Simulation summary

Ba<sub>0.5</sub>Sr<sub>0.5</sub>Sn<sub>0.5</sub>Ti<sub>0.5</sub>O<sub>3</sub>/La<sub>0.5</sub>Bi<sub>0.5</sub>ScO<sub>3</sub> (substrate: Ba<sub>0.5</sub>Sr<sub>0.5</sub>Sn<sub>0.5</sub>Ti<sub>0.5</sub>O<sub>3</sub>(001)) by a dielectric-dependent hybrid + spin-orbit coupling (remark: this method failed a lab check: barrier for electrons) => electron barrier from the first layer into the second -0.126 eV
Rh(001)/Ti-terminated tetragonal perovskite-structured PbTiO<sub>3</sub>(100) stack by r²SCAN+rVV10 (remark: this method failed a lab check: a work of adhesion's change between two substrates) => work of separation 1.86 J/m², work of adhesion (at most twice the metal's surface energy) 1.86 J/m², contact angle 113 degrees
P63/mmc Tc(10-10) on R-3m KNdS2(10-14) by r²SCAN+rVV10 (remark: this method failed a lab check: work of separation) => work of separation 1.86 J/m²
LaZn<sub>4</sub> deposited on GaN(000-1) by r²SCAN with HSE06 band edges (remark: this method failed its lab check) => electron barrier 1.24 eV, hole barrier 1.91 eV
Pm-3m LaZn(100) covered by Fm-3m Co(100) by r²SCAN+rVV10 => work of separation 3.32 J/m², shortest distance across 2.40 Å, contact potential 0.47 eV
largely disordered NiSr on amorphous ZrO2 with 7 O/nm² between them by r²SCAN with HSE06 band edges (remark: a learned potential made the glass; doubtful) => hole barrier 4.375 eV
Im-3m Mo(100) covered by I4/m Ta<sub>4</sub>N<sub>5</sub>(001) by r²SCAN+rVV10 => work of separation 5.52 J/m², shortest distance across 2.04 Å, contact potential -1.03 eV
Al<sub>3</sub>Sc(111)/ilmenite-structured MgTiO<sub>3</sub>(10−14) stack by r²SCAN+rVV10 (remark: this method failed its lab check) => work of separation 1.17 J/m², work of adhesion (at most twice the metal's surface energy) 1.17 J/m², contact angle 103 degrees
La<sub>0.5</sub>Bi<sub>0.5</sub>Al<sub>0.75</sub>Y<sub>0.25</sub>O<sub>3</sub>/LaAlO<sub>3</sub> (substrate: LaAlO<sub>3</sub>(001)) by a dielectric-dependent hybrid + spin-orbit coupling (remark: this method failed a lab check: barrier for electrons) => electron barrier from the first layer into the second 1.081 eV
P-6m2 TaN(10-11) on I4/mcm CoSn2(100) by r²SCAN+rVV10 => work of separation 2.46 J/m², shortest distance across 2.50 Å, contact potential -0.09 eV
amorphous Dy0.6Zr0.4O1.7 on GaN by DFT (r2SCAN) (remark: a learned potential made the glass) => insulator density 6.943 g/cm³, insulator's optical permittivity 4.029
Ba0.5Ca0.5Sn0.25Ti0.75O3/La0.5Y0.5ScO3 on SrTiO3(001) by a dielectric-dependent hybrid + spin-orbit coupling (remark: this method failed a lab check: barrier for electrons) => electron barrier from the first layer into the second 2.726 eV
Al<sub>0.1875</sub>Ga<sub>0.8125</sub>As<sub>0.125</sub>Sb<sub>0.875</sub>/GaSb (substrate: InAs(001)) by HSE06 + spin-orbit coupling => electron barrier from the first layer into the second 0.008 eV, hole barrier from the first layer into the second -0.134 eV, theoretical first layer's gap 0.737 eV, theoretical second layer's gap 0.610 eV
NiPb/a-SiO<sub>2</sub> stack by DFT (r2SCAN) (remark: a learned potential made the glass) => effective work function 3.984 eV, work function of the parted electrode 3.954 eV, unrelaxed work of separation 0.054 J/m²
HgZnSe (Hg content 12.5%)/GaAsSb (Sb content 31.25%) (substrate: GaAs(110)) by HSE06 + spin-orbit coupling => hole barrier from the first layer into the second -1.178 eV, theoretical first layer's gap 1.851 eV, theoretical second layer's gap 0.940 eV
P6/mmm NbB<sub>2</sub>(10-11) contact on Fm-3m RbH(100) by r²SCAN+rVV10 with HSE06 band edges (remark: this method failed a lab check: a barrier's change between two metals on one substrate) => electron barrier 0.52 eV, hole barrier 3.39 eV
YSi on Si(111), with segregated Sn by r²SCAN with HSE06 band edges (remark: this method failed its lab check) => electron barrier 0.43 eV, hole barrier 0.69 eV
Fd-3m Si(110)/P-4m2 AlGaAs<sub>2</sub>(100) [zincblende (110)] heterostructure, lattice match 2 by r²SCAN+rVV10 (remark: not checked against measurements) => valence offset (film less substrate) 0.10 eV, conduction offset (film less substrate) -0.52 eV
Pmc2<sub>1</sub> ScAlN<sub>2</sub>(010) [wurtzite (10-10)] covered by I4/mcm CuAl<sub>2</sub>(110) by r²SCAN+rVV10 (remark: this method failed a lab check: work of separation) => work of separation 2.25 J/m²
P-6m2 TaN(10-10) covered by C2/m Ni<sub>3</sub>Sn<sub>4</sub>(001) by r²SCAN+rVV10 => work of separation 1.97 J/m², shortest distance across 1.93 Å, contact potential -1.03 eV
Fm-3m HfO<sub>2</sub>(110) covered by Cmc2<sub>1</sub> MoP<sub>2</sub>(111) by r²SCAN+rVV10 => shortest distance across 1.67 Å, interface dipole 1.69 eV
P4/mmm TaRu(111) on R-3m Bi2Te3(0001) by r²SCAN+rVV10 (remark: this method failed a lab check: work of separation) => work of separation 1.80 J/m²
silicon replacing germanium at the interface between Y<sub>3</sub>Ge<sub>5</sub>(0001) and Ge(111), 1.2×10¹⁴ atoms/cm² by DFT (r2SCAN) (remark: the Fermi level reaches a band edge; an idealized interface; this method failed its lab check) => shift of the electron barrier (doped less clean) 0.00 eV
TiN(001)/In<sub>2</sub>O<sub>3</sub>(0001) (corundum type) stack by r²SCAN+rVV10 with HSE06 band edges => electron barrier -1.37 eV
YSb deposited on InGaAs<sub>2</sub>(110) by r²SCAN with HSE06 band edges (remark: this method failed a lab check: a barrier's change between two contacts on one III–V crystal; this method failed a lab check: a barrier's change between two nitrides or other such compounds on Si or Ge) => electron barrier -0.17 eV, hole barrier 0.69 eV
Pm-3m LaB6(111) on P63/m Ba4Ta2O9(0001) by r²SCAN+rVV10 (remark: this method failed a lab check: work of separation) => work of separation 0.79 J/m²
I4<sub>1</sub>/a SrMoO<sub>4</sub>(001) covered by Fd-3m Si(100) by r²SCAN+rVV10 => work of separation 0.89 J/m², shortest distance across 1.76 Å, interface dipole 1.68 eV
Pmn21 Cu3AsS4(110) on Ibam SiSe2(100) by r²SCAN+rVV10 with HSE06 band edges => valence offset (film less substrate) 1.18 eV, conduction offset (film less substrate) -0.51 eV
P63/mmc ZrNi3(0001) on R-3m RbNdSe2(0001) by r²SCAN+rVV10 => shortest distance across 3.41 Å, interface dipole 2.51 eV
TiP deposited on Si(111) by DFT (r2SCAN) => interface energy 1.47 J/m²
Mo<sub>3</sub>Si deposited on Si(110), with segregated In by DFT (r2SCAN) => interface energy 1.30 J/m²
W<sub>3</sub>Sn/a-Al<sub>2</sub>O<sub>3</sub> stack by r²SCAN with HSE06 band edges (remark: a learned potential made the glass; doubtful) => hole barrier 3.92 eV